DFT results

We ran r2SCAN+rVV10, for the best-conducting or the mean polarisation on CsScCl₃ (cesium scandium chloride) in P6₃/mmc, No. 194 and found that its photon energy at which transitions between bands give an ε2 of 1 for the best-conducting or the mean polarisation is 5.94 eV. When 1T-TaS₂ in P-3m1, No. 164 is calculated with r2SCAN+rVV10, for the best-conducting or the mean polarisation, the photon energy at which transitions between bands give an ε2 of 1 for the best-conducting or the mean polarisation is 0.68 eV and the energy of the lowest plasmon for the best-conducting or the mean polarisation is 21.71 eV.